Calculated properties

a-HfO2 with a surface OH coverage of 6.7 per nm², HfCl4 adsorbed on a full inhibitor layer of butanoic acid (bound by nPrCOOH + OH* → C4H7O2* + H2O; 5.0 per nm²), A = 1.19 nm², P = 10 Pa
functional: transition-state theory on rev-vdW-DF2//r2SCAN+rVV10
remark: not checked against measurements; one patch of a glass that a learned potential made; with estimated vibrations
log10 of the equilibrium fractional coverage by the intact molecule, ignoring reactions (250 °C): -9.5

clean Cu(111), reaction [C4H9S]* + Ru(EtCp)(NC4H4) → EtCp* + [C4H9S]Ru(NC4H4) (Ru(EtCp)(NC4H4) = (ethylcyclopentadienyl)(pyrrolyl)ruthenium) at a full inhibitor layer of butanethiol (bound by BuSH → C4H9S* + ½ H2; 6.1 per nm²), less one molecule per cell,, A = 1.48 nm², P = 10 Pa
functional: transition-state theory on rev-vdW-DF2//r2SCAN+rVV10
remark: not checked against measurements; an inhibitor lifts off the surface, over an unknown barrier; an unconfirmed saddle; includes a rearrangement of the surface; the top may be a constrained point on the way into the layer; with estimated vibrations
log10 of the net rate per site in s⁻¹, ignoring competing reactions (150 °C): -27.2
log10 of the net rate per site in s⁻¹, ignoring competing reactions (250 °C): -21.2
log10 of the net rate per site in s⁻¹, ignoring competing reactions (350 °C): -17.2

a-InGaZnO4 with a surface OH coverage of 6.9 per nm², tetrakis(tert-butoxo)hafnium adsorbed, A = 2.33 nm², P = 10 Pa
functional: transition-state theory on HSE06-D3(BJ)//r2SCAN+rVV10
remark: not checked against measurements; includes a rearrangement of the surface; one patch of a glass that a learned potential made; the adsorbed molecule has a nearly broken bond; the slab has a lower form
log10 of the equilibrium fractional coverage by the intact molecule, ignoring reactions (250 °C): 0.0

bare TiN(100) surface, reaction [C4H9S]* + ZrCp(NMe2)3 → NMe2* + [C4H9S]Zr(C5H5)(NMe2)2 (ZrCp(NMe2)3 = (cyclopentadienyl)tris(dimethylamido)zirconium) at a full inhibitor layer of butanethiol (bound by BuSH → C4H9S* + ½ H2; 5.6 per nm²), A = 1.78 nm², P = 10 Pa
functional: transition-state theory on r2SCAN+rVV10
remark: not checked against measurements; a structure isn't fully relaxed; from a constrained structure, not a true saddle; the reference layer relaxed to a lower form; with estimated vibrations
log10 of the prefactor of the reaction from the adsorbed state in s⁻¹ (250 °C): 8.1
log10 of the rate constant of the reaction from the adsorbed state in s⁻¹ (250 °C): -61.5

bare Ru(0001), reaction C4H7O2* + H2O → nPrCOOH + OH* at a full inhibitor layer of butanoic acid (bound by nPrCOOH → C4H7O2* + ½ H2; 6.3 per nm²), 1.57 nm² cell
functional: RPBE//r2SCAN+rVV10
remark: r2SCAN+rVV10 missed its lab check on layers' densities and losses
reaction energy (from the separated reactants to the adsorbed products): 1.22 eV
reaction energy (from the separated reactants to the separated products): -0.73 eV
desorption energy of the gaseous product: -1.95 eV

OCH3-covered SiO2(101) in the α-cristobalite phase with an areal density of 4.9 OCH3/nm², RuO4 adsorbed, A = 1.63 nm², P = 10 Pa
functional: transition-state theory on ωB97M-V//r2SCAN+rVV10
remark: not checked against measurements
log10 of the equilibrium fractional coverage by the intact molecule, ignoring reactions (250 °C): -7.7

clean W(110), reaction SiH3(NiPr2) → SiH2(NiPr2)* + H* (SiH3(NiPr2) = (diisopropylamino)silane) at a full inhibitor layer of aniline (bound by aniline → C6H6N* + ½ H2; 2.7 per nm²), A = 1.48 nm², P = 10 Pa
functional: transition-state theory on rev-vdW-DF2//r2SCAN+rVV10
remark: not checked against measurements; a higher saddle may lie on the way; an unconfirmed saddle; with estimated vibrations
Arrhenius activation energy of the reaction from the adsorbed state (250 °C): 0.26 eV
log10 of the rate constant of the reaction from the adsorbed state in s⁻¹ (250 °C): 10.5
log10 of the reverse rate constant in s⁻¹ (250 °C): 10.6
log10 of the reaction probability per collision (250 °C): 0.0

Si(100)-(2×1):H with one H per dimer atom, reaction Ru(acac)2(CO)2 → Ru(acac)(CO)2* + acac* (opening one of the surface's Si-Si bonds; Ru(acac)2(CO)2 = bis(acetylacetonato)dicarbonylruthenium), A = 2.36 nm², P = 10 Pa
functional: transition-state theory on r2SCAN+rVV10
remark: this method missed its lab check on sticking probabilities; a higher saddle may lie on the way; a lower path may exist; the saddle may be that of another motion; with estimated vibrations
log10 of the prefactor of the reaction from the adsorbed state in s⁻¹ (250 °C): 12.8
log10 of the rate constant of the reaction from the adsorbed state in s⁻¹ (250 °C): -2.5

clean Rh(111), reaction [C6H5N]H* + Ru(EtCp)2 → [C6H5N]Ru(EtCp)* + EtCpH (Ru(EtCp)2 = bis(ethylcyclopentadienyl)ruthenium) at a full inhibitor layer of aniline (bound by aniline → C6H6N* + ½ H2; 3.0 per nm²), less one molecule per cell,, in-plane cell area 0.99 nm²
functional: optB88-vdW//r2SCAN+rVV10
remark: not checked against measurements; its electronic state is in doubt; r2SCAN+rVV10's magnetism here may be an artefact
reaction energy (from the separated reactants to the adsorbed products): 0.66 eV

hydroxylated monoclinic ZrO2(-111), with 4.5 bridging OH per nm², carrying the product of O-H* + Ru(cymene)(chd) → O-Ru(cymene)(chd·H)*, reaction Ru(cymene)(chd·H)* + H2 → RuH(cymene)(chd·H)* + H* (with that H on an atom that held the fragment), A = 1.33 nm², P = 10 Pa
functional: transition-state theory on ωB97M-V//r2SCAN+rVV10
remark: not checked against measurements; a lower path may exist; the product can fall back, so it assumes a further step that takes 1 s; with estimated vibrations
log10 of the net rate per site in s⁻¹, ignoring competing reactions (150 °C): -9.4
log10 of the net rate per site in s⁻¹, ignoring competing reactions (250 °C): -9.6
log10 of the net rate per site in s⁻¹, ignoring competing reactions (350 °C): -9.8
log10 of the net rate per site in s⁻¹, ignoring competing reactions (450 °C): -9.9

(0001) surface of wurtzite CoO bearing 5.7 bridging OH groups per square nanometre, representing cobalt native oxide, reaction O-[C6H11]* + MoO2Cl2 → O-MoOCl2(O[C6H11])* at a full inhibitor layer of 3-hexyne (bound by hexyne + H* → C6H11*; 2.8 per nm²), A = 1.40 nm², P = 10 Pa
functional: transition-state theory on optB88-vdW//r2SCAN+rVV10
remark: not checked against measurements; an unconfirmed saddle; its electronic state is in doubt; this method nearly closes the oxide's gap; with estimated vibrations
log10 of the rate constant of the reaction from the adsorbed state in s⁻¹ (400 °C): 3.3

a-WO3 surface (4.1 OH nm⁻²) representing the native oxide of tungsten, reaction C2H3O2* + H2 → AcOH + H* at a full inhibitor layer of acetic acid (bound by AcOH + OH* → C2H3O2* + H2O; 3.4 per nm²), in-plane cell area 1.46 nm²
functional: ωB97M-V//r2SCAN+rVV10
remark: r2SCAN+rVV10 missed its lab check on layers' densities and losses; from a constrained structure, not a true saddle; one patch of a glass that a learned potential made; the reference surface relaxed to a lower form
activation barrier (from the adsorbed state): 1.20 eV
transition-state energy (relative to the separated reactants): 1.07 eV

a-TiO2 with a surface OH coverage of 4.1 per nm², reaction Mo(C6H6)2 → Mo(C6H6)* + C6H6, A = 1.46 nm², P = 10 Pa
functional: transition-state theory on r2SCAN+rVV10
remark: not checked against measurements; one patch of a glass that a learned potential made
Arrhenius activation energy of desorption of the gaseous product (250 °C): 0.53 eV
log10 of the prefactor of desorption of the gaseous product in s⁻¹ (250 °C): 16.2
log10 of the rate constant of desorption of the gaseous product in s⁻¹ (250 °C): 11.1

amorphous Al2O3 with 7.2 × 10¹⁴ F atoms/cm², reaction Ru(PhEt)(Et-chd) → Ru(PhEt)* + Et-chd (Ru(PhEt)(Et-chd) = (1-ethyl-1,4-cyclohexadiene)(ethylbenzene)ruthenium), in-plane cell area 1.11 nm²
functional: optB88-vdW//r2SCAN+rVV10
remark: r2SCAN+rVV10 missed its lab check on barriers; a higher saddle may lie on the way; a lower path may exist; crowded by its periodic images; one patch of a glass that a learned potential made; the saddle may be that of another motion; the slab has a lower form
activation barrier (from the adsorbed state): 2.06 eV
transition-state energy (relative to the separated reactants): 0.41 eV

0.50 ML O/Mo(110) in the (2×1) phase (3-fold hollow sites), reaction Ru(EtCp)2 → C14H17Ru* + H* (by C-H scission, on the surface's metal atoms; Ru(EtCp)2 = bis(ethylcyclopentadienyl)ruthenium) at a full inhibitor layer of (dimethylamino)trimethylsilane (bound by SiMe3(NMe2) → SiC3H9* + C2H6N*; 1.1 per nm²), A = 1.82 nm², P = 10 Pa
functional: transition-state theory on optB88-vdW//r2SCAN+rVV10
remark: not checked against measurements; an unconfirmed saddle; assumes that the H is carried off; the inhibitors move aside, over an unknown barrier; with estimated vibrations
log10 of the net rate per site in s⁻¹, ignoring competing reactions (150 °C): -4.6
log10 of the net rate per site in s⁻¹, ignoring competing reactions (250 °C): -3.9
log10 of the net rate per site in s⁻¹, ignoring competing reactions (350 °C): -3.4

amorphous MoO3 with 4.1 OH per nm² (a model of molybdenum's native oxide), carrying the product of O-H* + Mo(NMe2)4 → O-Mo(NMe2)3* + HNMe2, reaction Mo(NMe2)3* + H2 → MoH(NMe2)2* + HNMe2, 1.46 nm² cell
functional: r2SCAN+rVV10
remark: not checked against measurements; a structure isn't fully relaxed; its electronic state is in doubt; one patch of a glass that a learned potential made; the precursor's own reaction is doubtful
reaction energy (from the separated reactants to the separated products): 0.75 eV
desorption energy of the gaseous product: 0.80 eV

distorted bare cubic TaN(100) surface, reaction C2H3O2* → CH3* + CO2 at a full inhibitor layer of acetic acid (bound by AcOH → C2H3O2* + ½ H2; 5.2 per nm²), in-plane cell area 1.54 nm²
functional: optB88-vdW//r2SCAN+rVV10
remark: r2SCAN+rVV10 missed its lab check on layers' densities and losses; the ideal slab's distortion is peculiar to this cell
reaction energy (to the adsorbed products): 2.04 eV

amorphous Si3N4 with 4.3 F and 4.3 NH per nm², reaction N-H* + Hf(MeCp)2Me(OMe) → N-Hf(MeCp)2Me* + MeOH (Hf(MeCp)2Me(OMe) = methoxo(methyl)bis(methylcyclopentadienyl)hafnium), 1.16 nm² cell
functional: rev-vdW-DF2//r2SCAN+rVV10
remark: not checked against measurements; its edge-sharing tetrahedra may be unusually reactive; one patch of a glass that a learned potential made; the slab has a lower form
reaction energy (from the separated reactants to the adsorbed products): -0.40 eV
reaction energy (from the separated reactants to the separated products): 0.12 eV
desorption energy of the gaseous product: 0.52 eV

model ruthenium native oxide, disordered RuO2 on Ru(0001), OH density 3.8 per nm², tricarbonyl(trimethylenemethane)ruthenium adsorbed on a full inhibitor layer of butylphosphonic acid (bound by BuPO3H2 + OH* → PC4H10O3* + H2O; 3.8 per nm²), less one molecule per cell,, in-plane cell area 1.57 nm²
functional: r2SCAN+rVV10
remark: not checked against measurements; its electronic state is in doubt; one patch of a glass that a learned potential made; the reference layer relaxed to a lower form
molecular adsorption energy (negative if bound): -0.59 eV

bare Pt(111), reaction C4H9S* + H2 → BuSH + H* at a full inhibitor layer of butanethiol (bound by BuSH → C4H9S* + ½ H2; 5.4 per nm²), 1.67 nm² cell, gas at 10 Pa
functional: transition-state theory on optB88-vdW//r2SCAN+rVV10
remark: r2SCAN+rVV10 missed its lab check on layers' densities and losses; a lower path may exist; the loss may only thin the layer; the reference surface relaxed to a lower form
log10 of the net rate per site in s⁻¹, ignoring competing reactions (150 °C): -6.7
log10 of the net rate per site in s⁻¹, ignoring competing reactions (250 °C): -4.8
log10 of the net rate per site in s⁻¹, ignoring competing reactions (350 °C): -3.5
log10 of the net rate per site in s⁻¹, ignoring competing reactions (450 °C): -2.5

AlN(0001), with NH2 on three in four of the top Al atoms and NH3 on the rest, carrying the product of Mo(C6H6)2 → Mo(C6H6)* + C6H6, reaction Mo(C6H6)* + H2 → MoH(C6H6·H)*, 1.00 nm² cell
functional: rev-vdW-DF2//r2SCAN+rVV10
remark: not checked against measurements; the polar slab has an unscreened field; the precursor's own reaction is doubtful
reaction energy (from the separated reactants to the adsorbed products): -0.35 eV